Simulation summary

We ran vdW-DF-C09 on the (100) surface of Ti2GeSi3 in C2 (6.4 Å film) and found that its work function is 4.17 eV.
When the (100) facet of ordered Sc$_{0.6}$Al$_{0.4}$N in C2/m (4.4 Å film) is calculated with GGA-PBE (remark: doubtful: it includes the strain energy of another functional's geometry), the surface energy is 3.17 J/m2.
We ran LDA on the (11$\bar{2}$0) facet of NiAg in P$\bar{6}$m2 (5.4 Å film) and found that its spin polarisation near the Fermi level is -72.95 %.
When ordered Hf$_{0.5}$Ti$_{0.5}$N in P2/m is calculated with GGA-PBEsol, the density of states within about 0.4 eV of the Fermi level is 0.412 states/eV per atom.
When TaW in Pm$\bar{3}$m is calculated with GGA-PBEsol, the density is 18.32 g/cm³, the mean distance to the nearest neighbour is 2.779 Å, the mean distance from W to its 8 nearest neighbours is 2.779 Å and the mean distance from Ta to its 8 nearest neighbours is 2.779 Å.
When the (11-20) surface of α-NiS in P63/mmc (8.5 Å film) is calculated with r²SCAN, the density of states within about 0.4 eV of the Fermi level is 0.730 states/eV per atom.
When the (010) facet of FeCoB$_{2}$ in Pmc2$_{1}$ (7.8 Å film) is calculated with GGA-PBEsol, the mean distance to the nearest neighbour is 1.907 Å, the distance between the film's outermost nuclei is 6.749 Å and the shortest distance between two atoms is 1.698 Å.
When a sheet of 3R-MoS2 in R3m (3 layers) is calculated with optB86b-vdW, the mean electron effective mass is 0.76 m_e.